Simulation summary

PBEsol ΔSCF on r2SCAN+rVV10 geometries run on bare m-ZrO2(-111) surface, surface Zr atom (bonded to 6 O, and to Br of the adsorbate; 1.3 Å below the adsorbate-free surface's top heavy atom; one of 3 alike) beside reacted SiBr4 (split into Br3Si (on O and Zr) and Br (on Zr)), coverage 0.75 × 10¹⁴ cm⁻² (remark: its lab check passed, but had no case like this; its calibration, in a metal, may not carry over; other products may be lower; less sure for a transition metal in a compound) finished: binding energy E_b of the zirconium 3d5/2 level with respect to the vacuum level of the surface without adsorbates (calibrated to one measured line) = 186.38 eV